Calculated properties

crystal; space group; system; theory; work function [eV]
Y6S5 (001); No. 12; terminated by half a layer of S, with 3 Y beneath; r²SCAN; 4.19
V7Ge (001); No. 139; VGe-terminated, with 2 V beneath; r²SCAN; 3.39
Al2Y6O (111); No. 225; Y3Al-terminated, with Y3Al beneath; r²SCAN; 3.37
CuHoSi (10-10); No. 194; CuSi-terminated, with CuSi beneath; r²SCAN; 4.69
InPd2Dy2 (201); No. 127; Pd-terminated, with Dy beneath; r²SCAN; 3.59
orthorhombic IrV (100); -; V-terminated, with V beneath; r²SCAN; 3.97
Cu2BaP4 (001); No. 70; terminated by half a layer of Ba, with 2 P beneath; r²SCAN; 3.07
Sc5O2 (301); No. 15; Sc5O2-terminated, with Sc5O2 beneath; r²SCAN; 3.10